When the neutral La vacancy (VLa) in tetragonal lanthanum manganese ruthenium phosphide (LaMnRuP2) (I-4m2) (pure-element reservoirs, 25-atom supercell) is calculated with rev-vdW-DF2 (remark: doubtful: it includes the strain energy of another functional's geometry), the formation energy is 4.2 eV.
We ran HSE06 on monoclinic Ge2SeO3 (P21) and found that its cell volume per atom is 19 A^3/atom.
When tetragonal tantalum molybdenum nitride (TaMoN) (P4/nmm) is calculated with v2-sregTM, the electronic DOS in a window of about ±0.4 eV centered on the Fermi energy is 0.273 states/eV per atom.
We ran GGA-PBEsol on TiNi3Zn2 (P4/mmm) (remark: without LO-TO splitting) and found that its highest Γ-point phonon frequency is 262 1/cm.
We ran TM on an Ag substitutional on Sc (AgSc) in trigonal discandium carbide (P-3m1) (1/18 substitution) and found that its electronic DOS in a window of about ±0.4 eV centered on the Fermi energy is 0.705 states/eV per atom.
When monoclinic iron nickel selenide (FeNiSe4) (C2/m) is calculated with r2SCAN+rVV10, the net magnetization is 0.3 μB per atom.
We ran GGA-PBEsol on the (11-20) surface of rhombohedral potassium sodium mercury bromide (KNaHg2Br6) (R-3) (3.6 Å thick film) and found that its surface formation energy is 0.1 J m-2.
We ran r²SCAN on the (11-20) surface of rhombohedral cobalt antimonide (Co2Sb3) (R-3c) (9.6 Å thick film) and found that its electronic DOS in a window of about ±0.2 eV centered on the Fermi energy is 0.620 states/eV per atom.
When a Bi substitutional on Mg (BiMg) in tetragonal magnesium germanium phosphide (I-42d) (1/10 substitution) is calculated with DD-RSH-CAM, the theoretical widest band gap in the vicinity of the Fermi level is 0.575 eV, the net spin magnetization integrated over the cell is 0.999 μ_B and the maximum site-projected spin moment is 0.198 μ_B. Experimentally, undoped MgGeP2 (sphalerite, F-43m) has a band gap of 2.0 eV.
We ran r²SCAN on FeAg3C6N6 (P-31m) and found that its electronic DOS in a window of about ±0.4 eV centered on the Fermi energy is 0.309 states/eV per atom, its near-E_F spin polarization is -67.14 % and its maximum site-projected spin moment is 0.840 μ_B.
We ran HSE06 on a Rb substitutional on Fr (RbFr) in cubic francium molybdenum silver bromide (Fr2MoAgBr6) (Fm-3m) (1/8 substitution) (remark: doubtful: it includes the strain energy of another functional's geometry) and found that its substitution energy is 0.1 eV.
When a Ga substitutional on In (GaIn) in rhombohedral InSbSnS (R3m) (1/8 substitution) is calculated with WC (remark: doubtful: it includes the strain energy of another functional's geometry), the substitution energy is 0.0 eV.
We ran LDA (VWN) on fluorite-type nickel disilicide and found that its electronic DOS in a window of about ±0.4 eV centered on the Fermi energy is 0.294 states/eV per atom.
When triclinic Pt4Sn3GeSe4 (P1) is calculated with rMS-RPBEl (remark: doubtful: it includes the strain energy of another functional's geometry), the formation enthalpy is -0.5 eV per atom.
When the neutral In vacancy (VIn) (site 4 of 5) in monoclinic indium aluminum arsenide (In5AlAs6) (Pm) (periodic cell with 24 atoms) is calculated with r²SCAN, the average outward relaxation of the first-neighbor shell around the defect is -0.222 angstrom and the largest displacement of a host atom is 0.279 angstrom.
When FeRh5Pt4 (P4/mmm) is calculated with GGA-PBEsol (remark: not the ground state), the polycrystalline transverse sound velocity is 2.797 km s⁻¹ and the Debye temperature Θ_D from the average sound velocity is 387.0 K.